Simulation summary

| Crystal | Space group | Case | Theory | Result |
|---|---|---|---|---|
| ordered Sc0.25Ga0.75N | Cm | Ga–Sc antisite pair, charge: 0 | r2SCAN | site-exchange energy for two neighboring atoms -0.42 eV |
| Ba6Te2Se3S(100) surface | C2/m | top layer Ba2TeSe, then Ba2SeS, from the bulk band edges | r2SCAN+rVV10 | E_vac − E_CBM 2.72 eV |